{"compound": "Al2Cr5CN2", "space_group": "R-3m, no. 166", "method": "MACE-MPA-0 (machine-learned potential)", "remark": "not the ground state", "elastic stiffness coefficient c44 [GPa]": 106.3, "ν_VRH": 0.246, "longitudinal sound velocity v_l (polycrystalline) [km/s]": 7.285, "polycrystalline shear wave velocity [km/s]": 4.226, "Debye temperature (elastic) [K]": 639.0}
{"compound": "W2HfTa", "space_group": "Fm-3m, no. 225", "method": "vdW-DF2", "elastic stiffness coefficient c44 [GPa]": 63.41, "ν_VRH": 0.358, "longitudinal sound velocity v_l (polycrystalline) [km/s]": 4.099, "polycrystalline shear wave velocity [km/s]": 1.925, "Debye temperature (elastic) [K]": 242.7}
{"compound": "Sc3CrN", "space_group": "Pm-3m", "method": "HSE06 hybrid DFT", "remark": "not the ground state", "elastic stiffness coefficient c44 [GPa]": 81.67, "maximum site-projected spin moment [μB]": 4.479, "ν_VRH": 0.218, "longitudinal sound velocity v_l (polycrystalline) [km/s]": 7.386, "polycrystalline shear wave velocity [km/s]": 4.436, "Debye temperature (elastic) [K]": 558.8}
{"compound": "CuZr2As2", "space_group": "P6_3/mmc, no. 194", "method": "PET-OMat-S (machine-learned potential)", "elastic stiffness coefficient c44 [GPa]": 71.88, "ν_VRH": 0.313, "longitudinal sound velocity v_l (polycrystalline) [km/s]": 5.106, "polycrystalline shear wave velocity [km/s]": 2.663, "Debye temperature (elastic) [K]": 337.1}